Compound; Symmetry; System; Theory; Remark; Result; measured
C₃Hf₃N₂Nb₂; -; (110) thin film, around 9 Å in thickness, indices relative to the ordered structure's axes, outermost C exchanged for Ge; PBEsol; -; "average nearest-neighbour interatomic distance 2.228 Å; geometric thickness (center to center of the outermost atoms) 9.401 Å; substituent–host NN distance in the slab 2.596 Å"; -
Sr2CaIn2As4; C2/m; (010) surface, 8.5 Å film; r²SCAN; -; IP 3.75 eV; -
ordered Sn₀.₅Si₃.₅C; Cm, No. 8; neutral C vacancy defect (next to 2 Si), 30-atom host supercell, chemical potentials taken from the elemental phases; rev-vdW-DF2; doubtful: it includes the strain energy of another functional's geometry; E_form 1.07 eV; -
L12 FePt₃; Pm3̄m, No. 221; Rh substituting for Fe, site fraction 1/8; PET-OMat-S (machine-learned potential); not the ground state; substitutional energy 0.94 eV; -
La4Bi2AsN2; C2/m; (010) surface, 6.2 Å film; HSE06; doubtful: it includes the strain energy of another functional's geometry; γ_surf 0.73 J/m^2; -
MoN₂Zr; P6̄m2, No. 187; -; PBEsol; -; density of states N(E) averaged over approximately E_F ± 0.4 eV 0.419 states/eV per atom; -
ordered In₀.₄Al₀.₆P₀.₄As₀.₆; C2, No. 5; -; PBEsol; without LO-TO splitting; highest-frequency Γ mode without LO–TO splitting 417 cm⁻¹; -
S₃Sc₂; P3̄m1, No. 164; atomically thin sheet, 1 monolayer; evGW0@r²SCAN; -; calculated E_g^dir 4.939 eV; bulk S3Sc2 (Fddd): band gap 2.78 eV
CoFePt₂; Pmmm, No. 47; (110) surface, 8.7 Å thick; PBEsol; -; γ_surf 2.04 J/m^2; -
cation-ordered rock-salt Li₃NbO₄; -; S substituting for O (next to 3 Li and 3 Nb), site fraction 1/16; HSE06; -; "calculated largest spacing between adjacent energy levels near the Fermi level 4.556 eV; calculated HOMO-LUMO gap 4.556 eV"; -
stannite CdCu₂Se₄Sn; I4̄2m, No. 121; Al substituting for Sn, site fraction 1/4; HSE06; -; calculated HOMO-LUMO gap 0.000 eV; -
Rh₂Sc₃; P3̄m1, No. 164; (0001) surface, 11.0 Å thick; LDA; doubtful: it includes the strain energy of another functional's geometry; γ_surf 1.13 J/m^2; -
Au₃Pd₁₃; Amm2, No. 38; Fe substituting for Pd (site 1 of 7), site fraction 1/26; r²SCAN; doubtful; net μ_spin per cell 11.22 Bohr magnetons; -
Pt₂ScSi; Cmcm, No. 63; (110) surface, 3.4 Å thick; PBEsol; -; γ_surf 1.73 J/m^2; -
CuMg₃Y₂; P6₃/mmc, No. 194; -; AM05; -; density of states N(E) averaged over approximately E_F ± 0.4 eV 1.040 states/eV per atom; -
LaNi₂ScSi₂; P3̄m1, No. 164; (112̄0) surface, 4.1 Å thick; PET-OMat-S (machine-learned potential); -; γ_surf 1.32 J/m^2; -